[transition-state theory on optB88-vdW//r2SCAN+rVV10] bare (100) face of TiN, reaction MoCl5 → MoCl4* + Cl* at a full inhibitor layer of methanethiol (bound by MeSH → CH3S* + ½ H2; 6.2 per nm²), 10 Pa gas pressure, 1.78 nm² cell (remark: not checked against measurements; from a constrained structure, not a true saddle; other bonds change too; the rate leaves out the wait in a deeper state, so may be far too fast; the top may be a constrained point on the way into the layer; with estimated vibrations): base-10 logarithm of the reverse rate coefficient in s⁻¹ at 400 °C = 4.7
[scalar-relativistic r2SCAN] Ti–Nb pair (neutral atoms, isolated), lowest electronic state found, unrestricted calculation: N↑ − N↓ at 1.2 Å separation = 1, N↑ − N↓ at 1.3 Å separation = 1, N↑ − N↓ at 1.4 Å separation = 1, N↑ − N↓ at 1.5 Å separation = 1, N↑ − N↓ at 1.8 Å separation = 3, N↑ − N↓ at 2 Å separation = 3
[hybrid DFT (HSE06)] HfO₂ with the monoclinic P21/c structure and dual cation substitution by Lu (3.12%) and Ta (3.12%), stress-free, Hf₃₀LuTaO₆₄ SQS supercell, one configuration (remark: not checked against measurements): calculated electronic band gap (counting any defect levels) = 5.25 eV
[hybrid DFT (HSE06)] VCoB3 (Cmcm), r2SCAN structure, axes c < a < b: G/A (ballistic) across (001) = 0.638 ×10¹⁵ S/m², G/A (ballistic) across (100) = 0.634 ×10¹⁵ S/m², G/A (ballistic) across (010) = 0.318 ×10¹⁵ S/m², G/A (ballistic) across (110) = 0.627 ×10¹⁵ S/m², G/A (ballistic) across (101) = 0.611 ×10¹⁵ S/m², G/A (ballistic) across (011) = 0.632 ×10¹⁵ S/m²
[DFT (PBEsol)] a-Si₂N₂O with 1.7 NH₂, 3.4 OH and 3.4 NH surface sites per nm², band of the symmetric N-H stretch of NH2 bonded to Si (2 modes per cell), 1.2 nm² surface cell (remark: not checked against measurements; one small patch, and a learned potential made the glass): integrated IR absorption intensity per cell, polarised along the surface normal = 23 km/mol
[DFT (PBEsol)] 3C-silicon carbide, substitutional vanadium impurity at the Si site, net charge +1 e (remark: from a small supercell, whose images affect the defect strongly): direction-independent on-site spring constant k of vanadium = 27.1 eV/Å²
[transition-state theory with Eckart tunneling on r2SCAN-D4//ωB97X-D3(BJ)] abstraction reaction Al(CH₃)₂Cl + CH₃ → Al(CH₂)(CH₃)Cl + CH₄ in the gas phase: log10 k at 100 °C (high-pressure limit, k in cm³ molecule⁻¹ s⁻¹) = -16.7, log10 k at 200 °C (high-pressure limit, k in cm³ molecule⁻¹ s⁻¹) = -16.0, log10 k at 300 °C (high-pressure limit, k in cm³ molecule⁻¹ s⁻¹) = -15.4, log10 k at 400 °C (high-pressure limit, k in cm³ molecule⁻¹ s⁻¹) = -15.0
[B3LYP-D4/C-PCM with no outer waters] H₄P₂O₇ in aqueous solution, singlet, closed by a hydrogen bond from an acidic OH to another of its oxygens, protonated at phosphoryl O ×4; ligand, in any protonation state: pyrophosphate: largest harmonic wavenumber = 3721 1/cm
[r2SCAN on r2SCAN+rVV10 geometries] hydroxylated monoclinic HfO2(-111), with 2.3 terminal OH and 2.3 bridging OH per nm², surface Hf atom (bonded to 6 O, and to N of the adsorbate; 1.8 Å below the adsorbate-free surface's top heavy atom) beside intact adsorbed HNMe2, coverage 0.76 per nm²: atoms-in-molecules (AIM) charge on Hf in the ground state = 2.65 e, net Bader charge of the core-ionized hafnium atom, core-hole charge included = 2.77 e
[ωB97X-D3(BJ)] gaseous GaH2(NHMe)⁻, doublet, anion of: dihydrido(methylamido)gallium (remark: the ion is at best metastable): Hirshfeld charge of the gallium atom = -0.15 e, partial charge (Hirshfeld) per terminal H on the central Ga = -0.22 e, Hirshfeld charge on the methylamido ligand = -0.42 e, Hirshfeld spin population on the Ga atom = 0.77, integrated spin density per monoatomic H ligand of the central Ga (Hirshfeld partitioning) = 0.06, Hirshfeld spin population on the methylamido ligand = 0.12
[DFT (r2SCAN)] amorphous mixed oxide of indium, gallium and zinc in the atomic proportions 1:3:6, O atom (bonded to 1 Ga and 3 Zn; 3.01 Å from the defect) at interstitial H (charge -1; as H on metal; nearest metals Zn at 1.6 Å, Zn at 1.7 Å, Zn at 2.7 Å, Zn at 3.0 Å and Zn at 3.0 Å) (remark: not checked against measurements; a learned potential made the glass; usually not the lowest form at this charge; without the cell's charged background, about 0.2 eV higher per unit of positive charge; with the core hole its sign may differ): ΔEB(O 1s, initial state) with respect to the pristine-film O average = 0.17 eV, O 1s binding energy shift in the initial-state approximation, relative to the same atom without the defect = 0.02 eV
[rev-vdW-DF2//r2SCAN+rVV10] bare W(110) surface, reaction MoO2(acac)2 → C10H13MoO6* + H* (by C-H scission; MoO2(acac)2 = bis(acetylacetonato)dioxomolybdenum), surface cell area 1.48 nm² (remark: r2SCAN+rVV10 missed its lab check on barriers; other bonds change too): ETS relative to the separated reactants = -5.42 eV, largest barrier from a minimum on the path itself = 0.27 eV
[HSE06 ΔSCF] amorphous SiO₂ with an amorphous Al₂O₃ overlayer, Al atom (bonded to 4 O at 1.70 to 1.80 Å; 2.3 Å from the defect's centre; at the interface) at interstitial H (charge +1; 1.5 Å into the amorphous SiO2 from the interface) in a stack (remark: atoms' shifts narrowly missed their lab check; one small model of the interface; includes a wider rearrangement of the stack; the frozen core made Al's shifts 12% off in test molecules; not converged with the cell's size): core-level shift (CLS) of Al 2p from its mean binding energy inside the pristine (defect-free) amorphous Al₂O₃ = 0.59 eV
[r2SCAN+rVV10] CF₃CH₂OH on the bare copper (111) surface, coverage 1.14 × 10¹⁴ cm⁻², molecular state: shortest bond length between an O atom of the adsorbate and an Cu atom of the surface = 2.23 Å, largest change in carbon-oxygen bond length on adsorption = 0.013 Å
[DFT (r2SCAN)] F_i in a-In-Ga-Zn-O (In:Ga:Zn = 3:1:1), site occupied as fluoride at defect charge -1, In cations 2.16, 2.25 and 2.49 Å from F, electron chemical potential at the CBM, ½F₂ reference state (remark: a learned potential made the glass; not checked against measurements; one site in one model): energy required to form the defect in charge state -1 = -3.03 eV
[RPBE//r2SCAN+rVV10] clean Si(001)-(2×1) with a top layer of Ge, reaction P (second layer) + Ge (top layer) → P (top layer) + Ge (second layer) (direct exchange between the top two layers; the two bonded atoms swap places directly, with no adatom or vacancy to help), 2.36 nm² supercell (remark: not checked against measurements): energy change of the reaction = -0.02 eV
[ωB97M-V//ωB97X-D3(BJ)] Cl⁻ production by DEA to gas-phase GeF₃Cl with GeF₃ as the neutral fragment (remark: not checked against measurements): Eth (thermochemical, 0 K) = 0.37 eV
[ωB97M-V//ωB97X-D3(BJ)] gas-phase dissociative ionization e⁻ + CuF(vtms) → CuF + SiMe3(vinyl)⁺ + 2 e⁻, vtms: vinyltrimethylsilane (remark: not checked against measurements): Eth (thermochemical, 0 K) = 10.99 eV
[r2SCAN-D4//ωB97X-D3(BJ)] gaseous dmap, name: 1-dimethylamino-2-propoxyl radical (remark: not checked against measurements): vertical ionisation energy (VIE) = 7.87 eV, AIE (cation rearranges) = 5.15 eV, vertical electron affinity = 1.29 eV, vertical photodetachment energy of the anion = 1.93 eV
[HSE06 on r2SCAN geometries] non-crystalline InGaZnO₄, Ga atom (bonded to 4 O; 3.96 Å from the defect) at an O vacancy holding one H (charge -1; as H on metal; the missing O was bonded to 3 In and 1 Ga; nearest metals Ga at 1.5 Å, Zn at 1.9 Å, Ga at 2.2 Å, Zn at 3.2 Å and Ga at 3.3 Å) (remark: such values missed their lab check; a learned potential made the glass; metals trap two of the electrons, and in HSE06 such forms are almost never as stable as charge +1): ⁷¹Ga NMR quadrupolar coupling parameter C_Q = -14.9 MHz
[rev-vdW-DF2//r2SCAN+rVV10] F-terminated Si₀.₅Ge₀.₅(100)-(2×1) surface with one F per dimer atom, etch step (*Ge)2SiF2 → the surface without it + SiF2(g) (SiF2 leaving; once the site has reacted with 1 F2), site with one Si atom initially bonded to two F (1.58, 1.59 Å) and two Ge (2.37, 2.37 Å), 1.22 nm² surface cell (remark: r2SCAN+rVV10 missed its lab check on desorption; one random arrangement of the alloy): ΔE_rxn including desorption of the products = 2.04 eV
[HSE06-D3(BJ)//r2SCAN+rVV10] Si(111):Cl with one Cl per top Si, etch step (*Si)2SiCl2 + HCl(g) → (*Si)SiCl3 + *SiH (HCl breaking the Si-Si back bond; once the site has reacted with 1 HCl), 1.15 nm² supercell (remark: not checked against measurements; includes the strain of a crowded layer): reactant adsorption energy before reaction (negative means binding) = -0.17 eV, reaction energy referenced to the separated reactants = 0.24 eV
[HSE06 ΔSCF on r2SCAN geometries] gallium arsenide, vacant As site neighboring a substitutional N impurity at the As site, charge +1, atom: Ga with 1 N at 1.97 Å and 2 As at 2.45 Å, 2.0 Å from the defect (remark: such values missed their lab check, which had only other elements; one k-point can split like atoms by about 0.3 eV): Ga 2p BE shift vs. pristine crystal = 1.15 eV
[DFT (r2SCAN)] amorphous mixed oxide of indium, gallium and zinc in the atomic proportions 2:3:1, In atom (with a share of the trapped electrons; neighbours O at 2.19, 2.21, 2.35 and 2.39 Å; nearest metal Ga at 2.83 Å; 3.14 Å from the defect) at interstitial H (charge -1; as a hydroxyl; nearest metals Ga at 2.5 Å, Ga at 2.6 Å, Ga at 2.6 Å, In at 2.9 Å and In at 2.9 Å) (remark: a learned potential made the glass; it may ionize in a larger cell; metals trap two of the electrons, and in HSE06 such forms are almost never as stable as charge +1): increase in s-electron count within the atomic sphere relative to the same atom without the defect = 0.14
[ωB97M-V//PBE0-D3(BJ)] gas-phase reaction Ga(NEtMe)3 + HF → GaF(NEtMe)2 + HNEtMe (remark: not checked against measurements): ΔH(298 K) of reaction = -66.5 kJ/mol, Gibbs free energy of reaction at 298 K and 1 bar = -80 kJ/mol, Gibbs free energy of reaction at 500 K and 1 bar = -89 kJ/mol, Gibbs free energy of reaction at 700 K and 1 bar = -98 kJ/mol
[r2SCAN+rVV10] P21/c monoclinic phase of HfO₂ with Zr dopants occupying 50% of cation sites, stress-free, Hf₁₆Zr₁₆O₆₄ SQS supercell, one configuration (remark: not checked against measurements): energy relative to the polar orthorhombic Pca2_1 phase = -38.9 meV per formula unit
[RPBE//rev-vdW-DF2] NbF₄ on Si-terminated NbSi₂(101̄2) (remark: the same calculation in rev-vdW-DF2 missed its lab check; some starts fell apart, so it may be short-lived): Ead (negative = bound) = -1.26 eV, formation energy with Nb(s), HF(g) and H₂(g) as reference states = -4.17 eV
[hybrid DFT (HSE06)] O on B's site beside Cl on N's site in free-standing monolayer h-BN (remark: the same atoms are lower as another defect; depends on the cell's size; not checked against measurements): formation energy when neutral (from O2 gas, Cl2 gas, α-B and N2 gas) = 7.48 eV
[RPBE ΔSCF on r2SCAN+rVV10 geometries] pristine Ru(0001), C atom (in C8H8O2Ru; bonded to 2 H and 2 C; one of 2 alike) of reacted tricarbonyl(1,3-cyclohexadiene)ruthenium (split into C8H8O2Ru (on Ru) and CO (on Ru)), adsorbate coverage of 0.99 per nm² (remark: its lab check passed, but had no case like this; other products may be lower; a charge-transfer final state, so the main line may lie higher): EB(C 1s) (EF = 0, calibrated to one experimental line) = 284.59 eV
[DFT (PBEsol)] r-TiO₂ (rutile phase), (101) film clamped to the lattice of SnO2, space group Pc, the ideal rutile cell's axes, single domain at 0 K and fixed strain (remark: the same calculation in r2SCAN+rVV10 missed its lab check; the cell is polar, so this may be a frozen ferroelectric's response; undoped rutile TiO2 comes out much too soft): average total (electronic + ionic) dielectric constant = 87.9, static relative permittivity along the film normal = 186, static k-value in the a direction = 75.2, static εr along b = 41.0, static k value in the c direction = 147
[transition-state theory on r2SCAN+rVV10] bare Mo(110) surface, reaction SiMe3(OMe) → C4H11OSi* + H* (by C-H scission; SiMe3(OMe) = methoxytrimethylsilane), 10 Pa gas pressure, 1.12 nm² cell (remark: this method missed its lab check on sticking probabilities; with estimated vibrations): activation energy of the reaction from the adsorbed state, from the local Arrhenius slope at 250 °C = 0.34 eV, log₁₀ of the Arrhenius prefactor for the surface reaction starting from the adsorbed state, in s⁻¹, at 250 °C = 12.7, log10 k_fwd (k_fwd in s⁻¹, adsorbed reactant) at 250 °C = 9.5, base-10 logarithm of the reverse rate coefficient in s⁻¹ at 250 °C = 0.1, log10 of the probability of reaction per gas-surface collision at 250 °C = 0.0
[B3LYP-D4/C-PCM] third transition state in the aqueous cleavage of the Si-N bond of Si(NH2)3-NH2 (a cluster model of silicon nitride) by OH⁻ with N(CH3)4⁺, 3 further explicit waters, etchant at 1 mol/L, its parts already together, associative path; at this point: Si-N breaks: r(Si–N_leaving) = 2.383 Å, imag. freq. (abs. value) = 118 1/cm